Computed values

We ran HSE06-D3(BJ)//r2SCAN+rVV10 on the reaction Pb* + 2 F* + 2 H2(g) → Pb vacancy + PbH2(g) + 2 HF(g) at a top Pb atom (originally bonded to 7 F) on β-PbF₂(111) surface (1.35 nm² cell) (remark: r2SCAN+rVV10 missed its lab check on which materials etch; may include a rearrangement of the surface; the vacancy's form may be peculiar to r2SCAN+rVV10) and found that its overall reaction energy per atom removed is 4.98 eV.
When the reaction P-O + H2S → P-SH + H-O of one molecule with one P-O bond in borophosphosilicate glass with three B and two P to 14 Si (modelled as Si28B6P4O75) (at one 1.56 Å bond picked as typical, with the attacked P bonded to 4 O, and the leaving O to 1 P and 1 Si at an angle of 134° to the bond) is calculated with r2SCAN+rVV10 (remark: the glass is a bond-switching model), the zero-point correction to the energy of the molecule beside the bond before it reacts (relative to the free gas and the empty glass) is 0.11 eV and the zero-point correction to the reaction energy (from the free gas and the empty glass) is 0.14 eV.
We ran DFT-HSE06 on a substitutional lithium impurity at the gallium site paired with a substitutional oxygen impurity at the nitrogen site in hexagonal GaN (net spin 1 μB at charge 0 and 0 μB at charge -1) (remark: from an extrapolated curve; such barriers missed their lab check, and real ones can be far lower) and found that its Marcus capture barrier (electron capture at charge 0) is 1.10 eV, its classical capture barrier from the configuration-coordinate curves (hole capture at charge -1) is 0.01 eV and its Marcus capture barrier (hole capture at charge -1) is 0.00 eV.
When a substitutional manganese impurity at the titanium site in antiferrodistortive TiSrO₃ (charge 0, spin 3/2, about C1 symmetry, nucleus: O with 1 Ti at 1.91 Å, 1 Mn at 1.96 Å and 3 Sr at 2.68 to 2.77 Å, 1.96 Å from the atom with the most spin) is calculated with r2SCAN on HSE06 geometries (remark: some of the distortion may be the host's own; its structure isn't quite that of the measured centre), the quadrupole coupling eQVzz/h of ¹⁷O is -3.35 MHz and the net spin on the atom (in its Voronoi cell) is 0.016 electrons.